## CuPt-type InAlP2
LDA results
average electron effective mass: 0.32 mₑ

## ScInN2 (No. 115), -1% (001) biaxial strain
GGA-PBE results
average electron effective mass: 0.27 mₑ

## rutile HfO2 (P42/mnm)
GGA-PBEsol results
average electron effective mass: 0.72 mₑ

## YGaN2 (No. 156), -3% equibiaxial strain in (0001), other strain components zero
GGA-PBEsol results
average electron effective mass: 0.17 mₑ

## sphalerite ZnSe
PW91 results
average electron effective mass: 0.09 mₑ
expt.: electron mass 0.16 m_e (zone-centre band edge, estimated for 0 K)

## ceria (CeO2) (Fm-3m), +1.5% biaxial strain in the (001) plane, other dimensions held
GGA-PBEsol results
remark: doubtful
average electron effective mass: 3.33 mₑ

## B2NP (No. 115), -1.5% equibiaxial strain in (001), other strain components zero
LDA results
remark: doubtful
average electron effective mass: 0.32 mₑ

## antifluorite K2Te, +2% (001) biaxial strain
r²SCAN results
average electron effective mass: 0.32 mₑ

## NaNCO (No. 160), -1.5% (0001) biaxial strain
r²SCAN results
average electron effective mass: 0.62 mₑ

## rock-salt CaS (No. 225)
PBEsol+D3 results
average electron effective mass: 0.38 mₑ

## Ga3P2As (No. 119)
GGA-PBEsol results
average electron effective mass: 0.09 mₑ

## Li3Sb (No. 225), ε_[110] = -0.8%, uniaxial
GGA-PBE results
remark: doubtful: the result may have an error that comes from the set-up or the analysis
average electron effective mass: 0.36 mₑ